According to r²SCAN, Ga substituting for Sn in Au4In2SnSb (space group I4/mmm) (1 in 4) (remark: doubtful) has an average DOS within approximately ±0.4 eV of the Fermi level of 0.355 states/eV per atom.

At the r²SCAN level, a nanosheet of PtSnHfS6 shows a calculated largest gap near EF of 1.938 eV and a calculated gap between the highest occupied and lowest unoccupied levels of 1.938 eV.

At the r2SCAN+SOC level, MoTaN (110) (space group P4/nmm) (8.7 Å thick film) shows a surface formation energy of 2.56 J/m2.

At the r²SCAN level, neutral antisite magnesium on the aluminum sublattice (site 3 of 6) in Al10MgO16 (space group R3m) (27-atom simulation cell, with respect to the elemental phases) shows a formation enthalpy of 3.04 eV.

According to HISS, a neutral W-on-Ta antisite (site 1 of 2) in Ta2NbWS8 (space group Pmm2) (24-atom cell) has an average DOS within approximately ±0.4 eV of the Fermi level of 0.333 states/eV per atom.

According to r²SCAN, Ti3CAsN (space group P-3m1) has a cell length a of 3.152 Å and a unit cell dimension c of 16.63 Å.

At the rMGGAC level, ZrTl2Br6 (space group R-3) shows a calculated largest gap near EF of 3.011 eV and a calculated gap between the highest occupied and lowest unoccupied levels of 3.011 eV.

At the MS-B86bl level, a slab model of the (0001) surface of Cu4Co (~10 Å slab cut parallel to {111} of the cubic parent structure, with Ru occupying the outermost Cu sites) shows an average DOS within approximately ±0.2 eV of the Fermi level of 1.025 states/eV per atom, a DOS spin polarization near EF of -13.81 % and a maximum local spin moment of 1.817 Bohr magnetons.

At the vdW-DF level, the (110) surface of TaFeRhZn (space group F-43m) (10.6 Å film) shows an average DOS within approximately ±0.2 eV of the Fermi level of 0.621 states/eV per atom, a DOS spin polarization near EF of -37.43 % and a maximum local spin moment of 2.146 Bohr magnetons.

According to DFT-LDA, VNbZrCaO8 (space group I-4m2) has a calculated band gap of 2.91 eV.

At the r2SCAN+D3(BJ)-ATM level, eulytite-type Bi4Ge3O12 shows a formation energy from the elements of -1.63 eV/atom.

At the HSE level, the (100) surface of SnGe4 (space group I41/a) (9.2 Å film, hydrogen-capped) shows a calculated band gap of 2.03 eV.

According to PBEsol+D3(BJ), SnPbSr2O6 (010) (space group P21/c) (11.8 Å thick film) (remark: doubtful: it includes the strain energy of another functional's geometry) has a surface formation energy of 1.52 J/m2.

At the GGA-PBEsol level, a slab model of the (010) surface of Ag6Au2Sb (ca. 13 Å thick, in the ordered crystal's own setting, outermost Ag sites occupied by Cd) shows a mean NN distance of 2.853 Å, a thickness excluding van der Waals radii of 12.16 Å and a substituent–host nearest-neighbor distance in the film of 2.842 Å.

According to r²SCAN, Ni2CaBaSi2 (space group P4mm) has a cell length a of 3.982 Å and a unit cell dimension c of 8.804 Å.

At the HSE level, GaCu2Y3Mg3 (space group P-62m) (remark: doubtful) shows an average DOS within approximately ±0.2 eV of the Fermi level of 0.524 states/eV per atom.